Crystal	System	Theory	Remark	Result
NiSi(010) (clean surface, Pnma indexing, b = shortest axis)	surface Ni atom (bonded to 4 Si, and to C and Ni of the adsorbate; 0.3 Å above the adsorbate-free surface's top heavy atom) beside reacted Ni(CO)4 (split into C3NiO3 (on Ni and Si) and CO (on Ni)), coverage = 0.89/nm2	PBEsol ΔSCF on r2SCAN+rVV10 geometries	its lab check passed, but had no case like this; the thin slab distorts; the surface is metastable, as it has a lower form; its calibration, in a metal, may not carry over; other products may be lower	Ni 2p3/2 core-level binding energy relative to EF (calibrated against one experimental peak) 853.48 eV
CH3C on NiAl(110) with mixed Al/Ni termination	simulation cell of 0.94 nm² in the surface plane	RPBE//rev-vdW-DF2	not checked against measurements	mean formation energy per adsorbate at 1.1 per nm², against CH4(g) and H2(g) 2.74 eV; mean formation energy per adsorbate at 2.1 per nm², against CH4(g) and H2(g) 2.77 eV; mean formation energy per adsorbate at 3.2 per nm², against CH4(g) and H2(g) 2.82 eV; mean formation energy per adsorbate at 4.3 per nm², against CH4(g) and H2(g) 2.88 eV; mean formation energy per adsorbate at 5.3 per nm², against CH4(g) and H2(g) 2.92 eV; mean formation energy per adsorbate at 6.4 per nm², against CH4(g) and H2(g) 2.95 eV
clean Si(001)-2×1	band of the rock of SiH2 bonded to Si (mixed with the wag of SiH2 bonded to Si; one mode per cell) at the reacting site after the step Si2H6(g) → Si2H5* + H* (at the two atoms of one dimer (bare Si and bare Si)), 2.4 nm² cell	r2SCAN+rVV10	the product may have lower forms	harm. freq. 523 cm⁻¹
bare Ru(0001)	bis(ethylcyclopentadienyl)ruthenium adsorbed on a full inhibitor layer of diethyl disulfide (bound by Et2S2 → 2 C2H5S*; 2.5 per nm²), 1.57 nm² cell	optB88-vdW//r2SCAN+rVV10	not checked against measurements	adsorption energy for molecular (undissociated) adsorption, negative if favorable -0.73 eV